Calculated properties

bare TiSi2(001) in the C54 phase, reaction C4H9S* + H2O → BuSH + OH* at a full inhibitor layer of butanethiol (bound by BuSH → C4H9S* + H*; 5.1 per nm²), 1.57 nm² cell, gas at 10 Pa by transition-state theory on r2SCAN+rVV10 (remark: this method missed its lab check on layers' densities and losses; the slab has a lower form) -> EA (Arrhenius) for volatile product desorption at 250 °C 0.78 eV, log₁₀ of the Arrhenius prefactor for desorption of the gaseous reaction product, in s⁻¹, at 250 °C 18.7, log10(k_des/s⁻¹) of the gaseous product at 250 °C 11.2
amorphous SiO2 with 4.1 OH per nm², reaction [C8H17O3P]H* + Ru(EtCp)2 → [C8H17O3P]Ru(EtCp)* + EtCpH (Ru(EtCp)2 = bis(ethylcyclopentadienyl)ruthenium) at a full inhibitor layer of octylphosphonic acid (bound by OctPO3H2 + OH* → PC8H18O3* + H2O; 4.1 per nm²), less one molecule per cell,, 1.45 nm² cell, gas at 10 Pa by transition-state theory on ωB97M-V//r2SCAN+rVV10 (remark: not checked against measurements; one patch of a glass that a learned potential made; the reference layer relaxed to a lower form; the separated products may be too high; the slab has a lower form; with estimated vibrations) -> EA (Arrhenius) for volatile product desorption at 250 °C 1.59 eV, log10(k_des/s⁻¹) of the gaseous product at 250 °C 5.2
amorphous Si3N4 with F and NH surface densities of 4.3 and 4.3 nm⁻², respectively, reaction N-H* + Ru(EtCp)2 → N-Ru(EtCp)* + EtCpH (Ru(EtCp)2 = bis(ethylcyclopentadienyl)ruthenium), 1.16 nm² cell, gas at 10 Pa by transition-state theory on ωB97M-V//r2SCAN+rVV10 (remark: not checked against measurements; its edge-sharing tetrahedra may be unusually reactive; one patch of a glass that a learned potential made; the slab has a lower form) -> EA (Arrhenius) for volatile product desorption at 250 °C 1.59 eV, log10(k_des/s⁻¹) of the gaseous product at 250 °C 4.2
product state of Ru(chd)(CO)3 → Ru(chd)(CO)2* + CO on amorphous Al2O3 with 7.2 OH per nm², reaction Ru(chd)(CO)2* + H2 → Ru(chd)(CO)2(H2) (which leaves the surface), 1.11 nm² cell, gas at 10 Pa by transition-state theory on r2SCAN+rVV10 (remark: not checked against measurements; one patch of a glass that a learned potential made; the slab has a lower form) -> EA (Arrhenius) for volatile product desorption at 250 °C 0.70 eV, log₁₀ of the Arrhenius prefactor for desorption of the gaseous reaction product, in s⁻¹, at 250 °C 17.4, log10(k_des/s⁻¹) of the gaseous product at 250 °C 10.7
amorphous MoO3 with 4.1 OH per nm² (a model of molybdenum's native oxide), carrying the product of O-H* + Ru(tmm)(CO)3 → O-Ru(CO)3(tmm·H)*, reaction Ru(CO)3(tmm·H)* + H2 → Ru(CO)2(tmm·H)(H2)* + CO, 1.46 nm² cell, gas at 10 Pa by transition-state theory on r2SCAN+rVV10 (remark: not checked against measurements; one patch of a glass that a learned potential made; with estimated vibrations) -> EA (Arrhenius) for volatile product desorption at 250 °C 0.21 eV, log₁₀ of the Arrhenius prefactor for desorption of the gaseous reaction product, in s⁻¹, at 250 °C 13.7, log10(k_des/s⁻¹) of the gaseous product at 250 °C 11.7
a-HfO2 (F coverage: 6.7 nm⁻²), reaction F* + HfCp(NMe2)3 → NMe2* + Hf(C5H5)F(NMe2)2 (HfCp(NMe2)3 = (cyclopentadienyl)tris(dimethylamido)hafnium), 1.19 nm² cell, gas at 10 Pa by transition-state theory on ωB97M-V//r2SCAN+rVV10 (remark: not checked against measurements; one patch of a glass that a learned potential made; the slab has a lower form) -> EA (Arrhenius) for volatile product desorption at 250 °C 1.53 eV, log10(k_des/s⁻¹) of the gaseous product at 250 °C 5.6
Si(100)-(2×1) with one Si–NH2 and one Si–H per dimer and all Si–NH2 sites along the same edge of the row, reaction Si-H* + Ru(EtCp)2 → Si-Ru(EtCp)* + EtCpH (Ru(EtCp)2 = bis(ethylcyclopentadienyl)ruthenium) at a full inhibitor layer of butanethiol (bound by BuSH + NH2* → C4H9S* + NH3; 3.4 per nm²), less one molecule per cell,, 1.18 nm² cell, gas at 10 Pa by transition-state theory on r2SCAN+rVV10 (remark: not checked against measurements; its electronic state is in doubt; the separated products may be too high; with estimated vibrations) -> EA (Arrhenius) for volatile product desorption at 250 °C 1.12 eV, log₁₀ of the Arrhenius prefactor for desorption of the gaseous reaction product, in s⁻¹, at 250 °C 21.0, log10(k_des/s⁻¹) of the gaseous product at 250 °C 10.2
Cu2O(100) with 5.6 bridging OH per nm² (a model of copper's native oxide), carrying the product of O-H* + Ru(acac)2(CO)2 → O-Ru(acac)(CO)2* + Hacac, reaction Ru(acac)(CO)2* + H2 → RuH(CO)2* + Hacac, 1.43 nm² cell, gas at 10 Pa by transition-state theory on optB88-vdW//r2SCAN+rVV10 (remark: not checked against measurements; the precursor's own reaction is doubtful; the reference surface relaxed to a lower form; the surface rearranged as it relaxed) -> EA (Arrhenius) for volatile product desorption at 250 °C 1.53 eV, log10(k_des/s⁻¹) of the gaseous product at 250 °C 5.0
clean Co(0001) surface, reaction C6H9* + H2 → hexyne + H* at a full inhibitor layer of 3-hexyne (bound by hexyne → C6H9* + ½ H2; 3.4 per nm²), 1.47 nm² cell, gas at 10 Pa by transition-state theory on optB88-vdW//r2SCAN+rVV10 (remark: r2SCAN+rVV10 missed its lab check on layers' densities and losses) -> EA (Arrhenius) for volatile product desorption at 250 °C 1.65 eV, log10(k_des/s⁻¹) of the gaseous product at 250 °C 4.3
a-TiO2 (4.1 OH/nm²), reaction Mo(C6H6)2 → Mo(C6H6)* + C6H6, 1.46 nm² cell, gas at 10 Pa by transition-state theory on HSE06-D3(BJ)//r2SCAN+rVV10 (remark: not checked against measurements; its electronic state is in doubt; one patch of a glass that a learned potential made) -> EA (Arrhenius) for volatile product desorption at 250 °C 0.61 eV, log10(k_des/s⁻¹) of the gaseous product at 250 °C 10.3
clean NiAl(110), reaction [C4H9S]* + Hf(NMe2)4 → NMe2* + [C4H9S]Hf(NMe2)3 (Hf(NMe2)4 = tetrakis(dimethylamido)hafnium) at a full inhibitor layer of butanethiol (bound by BuSH → C4H9S* + ½ H2; 6.5 per nm²), 0.92 nm² cell, gas at 10 Pa by transition-state theory on rev-vdW-DF2//r2SCAN+rVV10 (remark: not checked against measurements; a surface atom is drawn up, over an unknown barrier; the separated products may be too high; with estimated vibrations) -> EA (Arrhenius) for volatile product desorption at 250 °C 1.08 eV, log10(k_des/s⁻¹) of the gaseous product at 250 °C 12.6
hydroxylated wurtzite ZnO(0001), with 5.6 bridging OH per nm², reaction C3H9OSi* + H* → C3H10OSi at a full inhibitor layer of (dimethylamino)trimethylsilane (bound by SiMe3(NMe2) + H* → SiC3H9* + C2H7N; 2.8 per nm²), 1.44 nm² cell by transition-state theory on HSE06-D3(BJ)//r2SCAN+rVV10 (remark: r2SCAN+rVV10 missed its lab check on layers' densities and losses; the polar slab has an unscreened field) -> EA (Arrhenius) for volatile product desorption at 250 °C 1.59 eV, log10(k_des/s⁻¹) of the gaseous product at 250 °C 2.9